Computed values

HSE06 gives a neutral F vacancy (VF) (site 3 of 3) in CsSc2F7 in Cmmm, No. 65 (30-atom simulation cell) (remark: doubtful: the run may have ended in a false, metastable or unconverged electronic or spin state) a theoretical widest DOS gap near the Fermi level EF of 7.870 eV, a theoretical E_LUMO − E_HOMO of 0.000 eV and a max. atomic spin moment ms of 0.162 Bohr magnetons.